Computed values

H-terminated Si(110), reaction Si3H8(g) + H* → Si2H5* + SiH4(g) (exchange with a surface group; the molecule's Si atom gives one of its own H atoms to the leaving group, and takes the surface's) at a surface Si atom, cell cross-section 1.25 nm² parallel to the surface; transition-state theory on ωB97M-V//r²SCAN+rVV10 (remark: not checked against measurements); log10(k/s⁻¹) from the adsorbed state at 800 °C: 4.4; log10(k/s⁻¹) from the adsorbed state at 1000 °C: 5.6
amorphous SiO2 surface with an OH density of 4.1 nm⁻², reaction O-H* + O-Hf(C5H5)(NMe2)2* → (O)2Hf(C5H5)(NMe2)* + HNMe2 (later ligand exchange; following O-H* + HfCp(NMe2)3 → O-Hf(C5H5)(NMe2)2* + HNMe2; the grafted Hf is bonded to one O of the surface), cell cross-section 1.45 nm² parallel to the surface; transition-state theory on ωB97M-V//r²SCAN+rVV10 (remark: r2SCAN+rVV10 missed its lab check on barriers; one patch of a glass that a learned potential made); log10 of the rate coefficient for crossing the barrier, in s⁻¹, at 100 °C: 7.7; log10 of the rate coefficient for crossing the barrier, in s⁻¹, at 200 °C: 8.7; log10 of the rate coefficient for crossing the barrier, in s⁻¹, at 300 °C: 9.4; log10 of the rate coefficient for crossing the barrier, in s⁻¹, at 400 °C: 9.9
Cl-terminated Si0.5Ge0.5(100)-(2×1) surface with one Cl per dimer atom, etch step (*Ge)(*Si)SiCl2 → the surface without it + SiCl2(g) (SiCl2 leaving; once the site has reacted with 1 HCl), simulation cell with a 1.22 nm² cross-section parallel to the surface; transition-state theory on RPBE//r²SCAN+rVV10 (remark: r2SCAN+rVV10 missed its lab check on barriers; a lower path may exist; includes the strain of a crowded layer; one random arrangement of the alloy; the products lie above the transition state; the saddle may be that of another motion); log10 of the rate coefficient for barrier crossing in s⁻¹ at 25 °C: -10.8; log10 of the rate coefficient for barrier crossing in s⁻¹ at 250 °C: -0.2; log10 of the rate coefficient for barrier crossing in s⁻¹ at 600 °C: 5.4